Computed values

r²SCAN+rVV10, against HSE06's band edges predicts that a Mn substitutional on Si ($\mathrm{Mn_{Si}}$) in monoclinic Ag$_2$CdSiTeSe$_3$ (space group Cm, No. 8) has a donor energy level below the bottom of the conduction band of 1.16 eV, an E$_A$ − E$_V$ of 0.47 eV and a deepest defect level measured from the nearest band edge of 0.47 eV.
r2SCAN predicts that brown phase BaNd$_2$CuO$_5$ has a formation energy per atom of -2.9 eV per atom.
r²SCAN+rVV10 gives Pt3Se4 (space group R-3m) a K$_0$ of 68 GPa.
HSE06 gives tetragonal Cu$_4$SiP$_8$ (space group I4$_1$/a, No. 88) a theoretical energy band gap of 1.9 eV.
r²SCAN+rVV10 predicts that BaIrGa3 (space group I4mm) has a formation energy per atom of -0.5 eV per atom.
r2SCAN predicts that orthorhombic Y$_5$AsSe$_4$ (space group Immm, No. 71) has a magnetization M of 0.0 μB/atom.
HSE06 gives tetragonal Ca16BiAl23O52 (space group I-4) a theoretical energy band gap of 3.9 eV.
r²SCAN+rVV10 predicts that BaAu5 (space group P6/mmm) has an elongation of the equilibrium crystal shape of 1.16, a flatness of the Wulff polyhedron of 1, a Wulff area ratio A$_{hkl}$/A$_{total}$ for the dominant form of 37 %, a surface energy weighted by Wulff facet area fractions of 0.986 J m-2, an E$_f$ of a 5 nm nanoparticle of -0.296 eV per atom and a sphericity (Wulff construction) of 0.96.